Simulation summary

- rock-salt PbTe (0 0 1) surface (space group Fm3̄m, cubic), 12.9 Å thick film: HSE06@PBE ionization energy 4.77 eV; vs experiment: PbTe (Fm-3m): ionisation energy = 5 eV (photoemission threshold)
- TaKCsCl₆ (space group I4̄m2, tetragonal): DFT-LDA computed band gap 0.00 eV
- Ta₂SiS₂ (space group R3̄m, rhombohedral), nanosheet, 2L: PBE+D3(BJ) cleavage energy 0.59 J/m2
- TiGe₂O₆ (space group C222, orthorhombic): rSCAN (remark: doubtful) mean electron effective mass 2.46 m_e
- BN (space group Fmm2), sheet, 2 layers: rev-vdW-DF2 hole mass (harmonic mean over directions) 0.673 m_e
- GeSiO4 (space group P21), (001) surface, 7.0 Å film: PW91 computed smallest direct gap 2.820 eV
- CaSi₂, slab model of the (112̄0) surface, t ≈ 8 Å, outermost Ca atoms replaced with Cd: DFT (PBE) work function 4.77 eV
- Sn₄S₂TeSe₅ (space group Pm, monoclinic): LAK (remark: doubtful: it includes the strain energy of another functional's geometry) energy of mixing from Sn2SSe3 and Sn2STe3 in the P2/m structure 9.324 meV/atom
- Ti2Sn3S10 (space group C2/m), sheet, 2 layers: vdW-DF-cx electron affinity 5.69 eV
- TaTiGe₂Si₂ (1 0 0) surface (space group C2, monoclinic), 4.2 Å thick film: DFT (PBEsol) work function 4.38 eV
- SiGeN2O (space group P21): DFT (PBEsol) volume 12.9 Å³/atom
- MgSnO₂ (space group Aem2, orthorhombic), nanosheet, 3L: GLLB-SC (remark: doubtful) hole mass (harmonic mean over directions) 0.860 m_e
- Hf₆C₅ (space group C2/m, monoclinic), P on the C site (site 3 of 3), 1 in every 15 substituted: r2SCAN meta-GGA density of states within about 0.4 eV of the Fermi level 0.236 states/eV per atom
- Sn₂ZnPt (101̄0) surface (space group P3̄m1, trigonal), 11.4 Å thick film: DFT (PBE) surface energy 0.64 J/m2
- AlZrHf₂ (space group Pmm2, orthorhombic), Ti on the Al site, 12.5% Ti-doped: DFT (PBEsol) lattice constant a 3.105 Å, lattice constant b 4.939 Å, lattice constant c 5.306 Å, mean distance from the doped site to its 12 nearest neighbours 3.070 Å, change in volume per atom 0.268 %
- Ag2CuAl (space group P3m1), (11-20) surface, 7.1 Å film: DFT (PBEsol) mean distance to the nearest neighbour 2.546 Å, distance between the film's outermost nuclei 5.681 Å, shortest distance between two atoms 2.409 Å